Computed values

With r²SCAN+rVV10, we obtain for Ti5Sn2S12 [C2/m] a density of 3.49 g/cm³, an energy above competing phases of 66 meV/atom, a cohesive energy of 4.84 eV/atom and a states at Fermi level of 0.16 per eV per atom.

Calculations on CaBiO2I [Cmcm] with r²SCAN+rVV10 yield a density of 6.39 g/cm³, an energy above competing phases of -73 meV/atom and a cohesive energy of 4.43 eV/atom.

Calculations on Li3SiF7 [R3] with PBE yield a density of 2.46 g/cm³, an energy above competing phases of 38 meV/atom and a cohesive energy of 4.64 eV/atom.

With r2SCAN, we obtain for RhAsTe [P213] a density of 8.50 g/cm³ and a cohesive energy of 4.08 eV/atom. When RhAsTe (pyrite-type derivative) is measured, the density is 8.66 g/cm³ (298 K, X-ray density).

Calculations on the rhenium boride Re3B [C2/m] (no spin) with r2SCAN yield a density of 19.15 g/cm³, a cohesive energy of 7.43 eV/atom and a states at Fermi level of 0.50 per eV per atom. In experiments on Re3B (orthorhombic, Cmcm), the density is 19.36 g/cm³ (theoretical density from lattice).

Calculations on the yttrium hafnium fluoride YHfF7 [Cmcm] with r2SCAN yield a density of 5.04 g/cm³, an energy above competing phases of 23 meV/atom and a cohesive energy of 6.08 eV/atom.

Calculations on KFe3F7 [R-3] with r²SCAN+U+rVV10 yield a density of 3.23 g/cm³ and an energy above competing phases of 92 meV/atom.

Calculations on the lanthanum vanadium nitride LaVN2 [P4/mmm] with PBE yield a density of 6.57 g/cm³, a cohesive energy of 6.19 eV/atom and a states at Fermi level of 0.19 per eV per atom.

With r2SCAN, we obtain for the lithium copper arsenide Li2CuAs [P63/mmc] a density of 4.28 g/cm³, an energy above competing phases of -15 meV/atom, a cohesive energy of 3.07 eV/atom and a states at Fermi level of 0.08 per eV per atom.

With r2SCAN, we obtain for CrRu2Be [Fm-3m] a density of 9.30 g/cm³, a cohesive energy of 5.08 eV/atom and a states at Fermi level of 0.36 per eV per atom.

With r2SCAN, we obtain for NaAuCO3 [C2/c] a density of 5.71 g/cm³ and a cohesive energy of 4.71 eV/atom.

With r2SCAN, we obtain for fergusonite LaNbO4 [C2/c] a density of 5.85 g/cm³, an energy above competing phases of -84 meV/atom and a cohesive energy of 7.05 eV/atom. Experimentally, it has a density of 5.906 g/cm³ (monoclinic, powder, X-ray density, XRD unit cell).